First-principles data

* NbAsP in #10, superlattice with a 1 + 1 repeat: r²SCAN density 6.426 g/cm³, mean NN distance 2.527 Å, unit-cell parameter a 7.701 Å, b lattice parameter 3.355 Å, c-axis length 8.583 Å, lattice angle β of the conventional cell 112.1 °
* Ti2PSe2, sheet, two layers, turned 180°, Se over P: HSE06+D3(BJ) density of electronic states g(E) within roughly 0.2 eV on either side of the Fermi level 0.323 states/eV per atom
* ScTe in P63/mmc: r²SCAN density of electronic states g(E) within roughly 0.4 eV on either side of the Fermi level 0.660 states/eV per atom
* Mg2TaPt3 in P4/mmm: r²SCAN heat of formation -0.82 eV/atom
* Zr6CdIn in #200, superlattice with a 1 + 1 repeat: r²SCAN calculated Eg 0.00 eV
* Zr2Ir4SnSi in #38, superlattice with a 1 + 1 repeat: PET-OMAD-S (machine-learned potential) bulk elastic modulus 198 GPa
* Hf2MnNi2 in Immm: GGA-PBEsol net magnetic moment μ 0.46 Bohr magnetons per atom
* ZrPdGa in #194: r²SCAN volume per atom 17.0 Å3/atom